Calculated properties

[PBEsol on HSE06 geometries] sinoite (Si₂N₂O), P–C defect pair (PSi–CN), charge -1, spin 1/2, about C1 symmetry, nucleus: P with 1 C at 1.71 Å, 1 O at 1.74 Å and 2 N at 1.74 to 1.86 Å, part of the defect and with the most spin (remark: this charge is never the stable one): site spin magnetisation (Voronoi-cell integration) = 0.421 electrons
[B3LYP-D4/C-PCM with no outer waters] [V(C₄H₄O₆)(H₂O)₄]+ (solvent: water), octahedral, triplet, ligand bound by 1 alcohol O and 1 carboxyl O, protonated at alcohol O and carboxyl O; ligand, in any protonation state: L-tartrate: V–O bond length to the ligand's alcohol group = 1.838 angstrom, vanadium–carboxyl oxygen bond length = 2.015 angstrom, minimum V–O(H2O) bond distance = 2.064 angstrom, longest V–OH2 bond length = 2.115 angstrom
[r2SCAN+rVV10] amorphous As2Se3, one CO2 molecule, at one cell's bottleneck, centred 1.62 Å from the nearest atom of the undisturbed glass, closest contact O to Se 3.04 Å, at the transition state (remark: a learned potential made the glass): 7th highest harmonic frequency from the guest-only partial Hessian = 90 cm^-1, 8th highest harmonic frequency from the guest-only partial Hessian = 70 cm^-1
[ωB97M-V/C-PCM//B3LYP-D4] the aqueous oxidation of the Si-Si bond of SiF3-SiH2F (a cluster model of silicon) by H2O2, 3 further explicit waters, etchant at 1 mol/L, multistep oxidation (remark: this method missed its lab check): Gibbs free energy of activation ΔG‡ at 25 °C for the greatest climb from the reactants or any previously reached minimum = 47.2 kJ mol⁻¹, log10 of the per-bond transition state theory rate in s⁻¹ at 25 °C in 1 M etchant = 4.5
[r2SCAN+rVV10] bare m-ZrO₂(-111) surface, ligand transfer O* + BF3 → O-BF2* + F*, which hands F to a top Zr atom (originally bonded to 6 O), A = 1.33 nm² per surface cell (remark: not checked against measurements; a higher saddle may lie on the way; the ligand ends on another atom; the saddle covers only a later part of the step): activation barrier relative to the adsorbed state = 0.28 eV, saddle-point energy relative to the separated reactants = -2.20 eV
[r2SCAN+rVV10] α-cristobalite SiO₂(101) with a single-silanol density of 4.9 nm⁻², loss peak (mostly the scissor of OH2 bonded to Mg) in the infrared difference spectrum (after less before, reacting groups only, field normal to the surface, 20 cm-1 line width) of the step Mg-O-H* + HfCl4 → Mg-O-HfCl3* + HCl (earlier: MgCp2 binds at O-H and loses Cp as CpH, then H2O replaces the grafted group's Cp with OH, releasing CpH), A_cell = 1.6 nm² (remark: such values missed their lab check in r2SCAN+rVV10; other bonds also changed, which the equation doesn't show; the product may have lower forms): ω_harm = 1624 cm^-1
[r2SCAN ΔSCF] Ge, substitutional Au impurity (AuGe), at the measured lattice, charge +1, atom: Ge with 1 Au at 2.41 Å and 3 Ge at 2.44 Å, 2.4 Å from the defect (remark: such values missed their lab check; the ground state's spin is unsure; one k-point can split like atoms by about 0.3 eV; less sure, as charge may have moved towards the hole): ΔE_B(Ge 2p) relative to the perfect crystal = -0.46 eV, core-hole screening component of the germanium 2p XPS chemical shift vs. the defect-free crystal = -0.05 eV
[r2SCAN+rVV10] 5-atom niobium cluster on the (111) surface of platinum, without surface reaction (remark: this method missed its lab check; the program warned about an electronic state): energy of the heaped or upright form relative to the flat-lying form = 1.07 eV
[PW6B95-D3(BJ)//ωB97X-D3(BJ)] the gas-phase ligand exchange W((CH3)3CN)2(N(CH3)2)2 + Si2H6 → WH((CH3)3CN)2(N(CH3)2) + CH3N(CH3)SiH2SiH3 (remark: not checked against measurements): ΔH_rxn at 298 K = 24.9 kJ mol⁻¹
[B2GP-PLYP-D3(BJ)//ωB97X-D3(BJ)] gas-phase dissociative electron attachment e⁻ + Co(CO)(NO)(py) → Co(CO)(py)⁻ + NO, py: pyridine (remark: not checked against measurements; a ground state's spin is unsure): thermochemical threshold E_th(0 K) = 0.61 eV
[HSE06 on r2SCAN geometries] amorphous In-Ga-Zn-O (In:Ga:Zn = 1:1:2), O atom (bonded to 2 In and 1 Zn; 3.53 Å from the defect) at an O vacancy (charge 0; the missing O was bonded to 1 Ga and 2 Zn; nearest metals Zn at 1.6 Å, Ga at 1.6 Å, Zn at 2.1 Å, Zn at 3.3 Å and Ga at 3.3 Å) (remark: such values missed their lab check; a learned potential made the glass; includes a lasting rearrangement of the glass): ¹⁷O C_Q = 5.82 MHz
[RPBE//rev-vdW-DF2] surface SiH₃N(CH₃)₂ splitting into N(CH₃)₂ and SiH₃, all adsorbed, on Ni/Si-terminated NiSi(111) precovered with 1.9 C5H5 (Cp) per nm², lateral cell area: 1.54 nm² (remark: an adsorbed state may be short-lived; a lower path, on which other bonds change too, may exist; the reactant is unbound in this method, so this means little): E_a from the adsorbed reactant = 0.57 eV
[CCSD(T)//ωB97X-D3(BJ)] gas-phase dissociation Co(CO)(NO)(NCMe) → Co(CO)(NCMe) + NO, NCMe: acetonitrile (remark: not checked against measurements; some of this molecule's thresholds have a large triples correction; spin-contaminated): 0 K bond dissociation energy = 1.63 eV
[harmonic transition-state theory on RPBE//rev-vdW-DF2] scission of Al(CH₃)₃Cl* into Al(CH₃)₂Cl* and CH₃* on Al-terminated ZrAl₃ (110) in the D0₂₃ (ZrAl3-type) structure: log10 of the rate constant of the forward reaction in s⁻¹ at 200 °C = 8.2, log10 of the rate constant of the forward reaction in s⁻¹ at 300 °C = 9.0, log10 of the rate constant of the forward reaction in s⁻¹ at 400 °C = 9.6, log10 k_b (s⁻¹ per site, unit coverages) at 300 °C = 5.3
[rev-vdW-DF2 on r2SCAN+rVV10 geometries] one Ru atom on free-standing monolayer 1T-SnS2 with one S vacancy in the upper face (remark: not checked against measurements; a lower state that displaces an atom of the sheet isn't counted): penetration barrier through the sheet from the most stable site = 2.38 eV
[r2SCAN ΔSCF on r2SCAN+rVV10 geometries] α-Al₂O₃ (0001) (hydroxylated, bridging OH: 15.3 nm⁻²), Al atom (in C4H13AlN; bonded to 2 H and N, and to 2 O of the surface) of the adsorbed product of the step O-H* + AlH3(NEtMe2) → O-AlH2(NEtMe2)* + H2, surface coverage 0.73 nm⁻² (remark: not checked against measurements; the product may have lower forms): core-level Al 2p3/2 binding-energy shift (relative to Al bonded to 3 H and N in gaseous AlH3(NEtMe2)) = -1.07 eV, initial-state part of the Al 2p3/2 shift (relative to Al bonded to 3 H and N in gaseous AlH3(NEtMe2)) = -0.08 eV, final-state (screening) part of the Al 2p3/2 shift (relative to Al bonded to 3 H and N in gaseous AlH3(NEtMe2)) = -0.99 eV
[r2SCAN+rVV10] freestanding Hf₀.₅Zr₀.₅O₂ membrane with (111) faces and 6 cation layers, derived from the monoclinic P21/c polymorph, Hf and Zr in alternate planes, bare, doped with 2 N for O and 1 O vacancy per 49 Å² cell, dopants in the middle layers (remark: not checked against measurements): solution energy with NH₃ consumed and H₂O released = 3.324 eV per N, unsigned change in vacuum-level step relative to the undoped film = 0.00 eV
[collision-limit rate theory on r2SCAN-D4//ωB97X-D3(BJ)] bimolecular gas-phase exchange NbH₃F₂ + BH₃ → NbH₄F + BH₂F (remark: not checked against measurements; no saddle was found, and the real rate may be far lower; one step's saddle wasn't found in DFT; the pair may be trapped as a complex): upper bound on log10 k_HPL at 100 °C (k in cm³/molecule/s) = -20.4, upper bound on log10 k_HPL at 200 °C (k in cm³/molecule/s) = -17.7, upper bound on log10 k_HPL at 300 °C (k in cm³/molecule/s) = -16.0, upper bound on log10 k_HPL at 400 °C (k in cm³/molecule/s) = -14.8
[transition-state theory on ωB97M-V//r2SCAN+rVV10] (-111) HfF₄ surface, ligand transfer F* + HCl → Cl* + HF, which hands Cl to a top Hf atom (originally bonded to 6 F), A = 1.78 nm² per surface cell (remark: r2SCAN+rVV10 missed its lab check on barriers; the barrier may be largely the molecule's release from another site; the products lie above the transition state): lg(r/s⁻¹) per free surface site at 150 °C, starting from the gas at a pressure of 1 Torr = 1.6, lg(r/s⁻¹) per free surface site at 250 °C, starting from the gas at a pressure of 1 Torr = 1.8, lg(r/s⁻¹) per free surface site at 350 °C, starting from the gas at a pressure of 1 Torr = 1.9, log10 of the unimolecular rate constant in s⁻¹ at 150 °C, adsorbed state to transition state = 7.2, log10 of the unimolecular rate constant in s⁻¹ at 250 °C, adsorbed state to transition state = 8.3, log10 of the unimolecular rate constant in s⁻¹ at 350 °C, adsorbed state to transition state = 9.0
[harmonic transition-state theory on optB88-vdW//rev-vdW-DF2] step HCOOH* → CHOH* + O* on DMBD-precovered Ru(10-15) (1.2 DMBD/nm²), 1.69 nm² cell, dmbd: 2,3-dimethylbutadiene (remark: the same calculation in rev-vdW-DF2 missed its lab check on clean surfaces' barriers; any barrier to entering the layer is left out): log10 γ (reaction probability per gas-phase collision with the surface, no blocking by the layer, 300 °C) = 0.0
[B3LYP-D4/C-PCM] the aqueous cleavage of the Al-N bond of Al(OH)2(H2O)-NHAl(OH)2(H2O) (a cluster model of AlN) by water, 3 further explicit waters, in pure water, hydrolysis (remark: this method missed its lab check; the metal has fewer neighbors than in many solids, so may react far more easily than its film; the metal may hold too few waters; ωB97M-V's barriers on metals are below measured ones; forms with a further bridge, which can be much lower, were left out): ΔG at 25 °C from the lower to the upper of the two points defining the ωB97M-V barrier = 50.8 kJ mol⁻¹
[DFT-PBEsol] Si(100)-(2×1):H with one H bonded to each Si of every dimer, band of the skeletal bend at N bonded to two C and Hf (mixed with the skeletal bend at Hf bonded to three N and Si; the 2nd highest in wavenumber of 3 such; one mode per cell) at the reacting site after the step Si-H* + Hf(NEt2)4 → Si-Hf(NEt2)3* + HNEt2, A_cell = 1.2 nm² (remark: not checked against measurements; the product may have lower forms; rough, from few k-points): per-cell infrared absorption intensity summed over x and y in the surface plane = 34 km/mol
[transition-state theory on ωB97M-V//r2SCAN+rVV10] GaAs (110) slab with every top Ga bonded to one OH and every top As to one H, etch step *Ga + *OH + HF(g) + NH3(g) → *Ga-F + H2O(g) + NH3(g) (HF turning OH into H2O, with NH3 as the proton's relay), A = 1.35 nm² per surface cell (remark: not checked against measurements; a lower path may exist; the products lie above the transition state; the surface is metastable, as it has a lower form): log10 of the unimolecular rate constant in s⁻¹ at 25 °C, adsorbed state to transition state = 8.2, log10 of the unimolecular rate constant in s⁻¹ at 250 °C, adsorbed state to transition state = 9.8, log10 of the unimolecular rate constant in s⁻¹ at 600 °C, adsorbed state to transition state = 10.6
[hybrid DFT (HSE06)] interface-adjacent O interstitial in the Al₂O₃/Al₀.₂₅Ga₀.₇₅N(0001) heterostructure, 0.9 Å into the amorphous Al2O3 from interface 1, the Ga face, (0001), of Al0.25Ga0.75N against Al2O3, bonded to 3 Al at charge +1, bonded to 3 Al at charge -2 (remark: one site in one model; the defect moves or rebonds away from this site; this method missed its lab check; includes rebonding): configuration coordinate displacement ΔQ for the 0/-2 transition = 10.3 amu^½ Å
[r2SCAN with semicore states] amorphous oxide of In and Zn in the atomic ratio 5:1, In atom (bonded to 5 O at 2.08 to 2.22 Å), pristine structure from quench run 4 (remark: such values missed their lab check, which had only other elements; a learned potential made the glass): ¹¹⁵In quadrupolar coupling constant C_Q = 256 MHz
[DFT-PBEsol] HfB2 [P6/mmm], AlB2-type structure, in tension along [10-10], other stresses relaxed (remark: the same calculation in r2SCAN missed its lab check): ideal tensile strength (first maximum of the true stress) = 38.0 GPa
[LAK on r2SCAN geometries] amorphous In-Ga-Zn oxide (In:Ga:Zn = 2:1:3), O atom (bonded to 2 In and 2 Zn; 3.08 Å from the defect) at an O vacancy holding one H (charge -1; as H on metal; the missing O was bonded to 3 In and 1 Zn; nearest metals In at 2.0 Å, In at 2.1 Å, Zn at 2.4 Å, Zn at 3.2 Å and Zn at 3.2 Å) (remark: such values missed their lab check; a learned potential made the glass; it may ionize in a larger cell; metals trap two of the electrons, and in HSE06 such forms are almost never as stable as charge +1; includes a lasting rearrangement of the glass; the sign means little, as η is near 1): ¹⁷O C_Q = 2.87 MHz
[DFT (r2SCAN)] Co on a Ni site at the Σ7 (321)[-111] symmetric tilt grain boundary of CsCl-structured NiAl, areal solute density 1/0.92 nm⁻² (remark: not checked against measurements): Rice-Wang ΔW_sep per solute, most favorable free-surface site on either side of the fracture (< 0 embrittling) = 0.01 eV, change in work of separation per unit area (solute at its most stable site on either fracture surface) = 0.00 J m-2, free surface segregation energy E_seg (bulk NiAl substitutional reference, solute in its lowest-energy site on either fracture surface, exothermic negative) = -0.04 eV
[DFT (r2SCAN)] interface-adjacent H interstitial in the Al₂SiO₅/GaN(0001) heterostructure, in GaN, 3.9 Å from the Ga-face GaN(0001)/Al₂SiO₅ interface (no. 1), bonded to 1 N for q = +1 and 3 Ga for q = -1 (remark: one site in one model; its depth differs with its charge; the same calculation in HSE06 missed its lab check): E(+1/-1) − E_V, with E_V of GaN = 2.23 eV
[rev-vdW-DF2] a-Si₃N₄ with 4.3 NH₂ sites/nm² and 4.3 NH sites/nm², band of the symmetric Si-C stretch of CH3 bonded to Si (one mode per cell) at the reacting site after the step N-H* + SiMe3(NMe2) → N-SiMe3* + HNMe2, A_cell = 1.2 nm² (remark: such values missed their lab check in r2SCAN+rVV10; one small patch, and a learned potential made the glass; the product may have lower forms; less sure, as it couples to atoms that were held): ω_harm = 624 cm^-1
[LAK on r2SCAN geometries] amorphous Ga-Zn oxide (Ga:Zn = 1:1), Ga atom (bonded to 4 O; 3.72 Å from the defect) at an O vacancy holding two H (charge 0; as two H on metals; the missing O was bonded to 2 Ga and 1 Zn; nearest metals Ga at 1.8 Å, Zn at 2.0 Å, Zn at 3.0 Å, Zn at 3.1 Å and Ga at 3.2 Å) (remark: such values missed their lab check; a learned potential made the glass; includes a lasting rearrangement of the glass): NQCC C_Q for Ga-71 = -16.0 MHz
[HISS] interstitial O near the interface of SiO2 on 4H-SiC(11-20), 1.7 Å into the 4H-SiC from interface 2, bonded to 3 Si at charge +2, bonded to 1 C + 1 Si at charge -2 (remark: one site in one model; includes a wider rearrangement of the stack; the defect moves or rebonds away from this site; not converged with the cell's size; the same calculation in HSE06 missed its lab check): +2/0 trap level above the valence band edge of 4H-SiC = 1.12 eV